Within LDA, a (110) film of InMnI3 (about 8 Å thick (on the ordered crystal's own axes), with Br for the outermost I) is found to have a net magnetization of 1.00 μB per atom.
The (110) surface of wolframite-type FeMoO4 (P2/c) (10.7 Å film) was studied in PBEsol, where its net magnetization equals 0.56 μB per atom.
Within r2SCAN+D3(BJ), a sheet of Hf2Zr2VSe10 (C2/m) (1 layer) is found to have a net magnetization of 0.08 μB per atom.
Within HSEsol, a (010) film of CdNiF4 (about 10 Å thick ({110} on the underlying tetragonal axes)) is found to have a net magnetization of 0.33 μB per atom.
Na₃HoCl₆ (P2₁/c, monoclinic) was studied in HSE06, where its net magnetization equals 0.40 μB per atom.
Within WC, LaCoSb₂ (100) (P4/nmm, tetragonal) (10.9 Å thick film) is found to have a net magnetization of 0.11 μB per atom.
Within HISS, BaFeTeO₆ (112̄0) (P312, trigonal) (5.1 Å thick film) is found to have a net magnetization of 0.44 μB per atom.
Within HISS, Gd2Pd4SiGe3 (Amm2) is found to have a net magnetization of 1.43 μB per atom.